Simulation summary

Task: estimate the r2SCAN ΔSCF on r2SCAN+rVV10 geometries result for a surface Al atom (bonded to F and 3 N; 1.7 Å below the adsorbate-free surface's top heavy atom; one of 3 alike) beside intact adsorbed SiMe3Cl on AlN (0001) face with adsorbed fluorine (F/top-layer Al atomic ratio = 0.75) (at a coverage of 1.00/nm²) (remark: its lab check passed, but had no case like this; the slab has an unscreened polarization field; at best metastable, as a reacted form is lower; a bond of the surface opens).
Answer: relaxation contribution to the Al 2p3/2 chemical shift with respect to the substrate peak 0.38 eV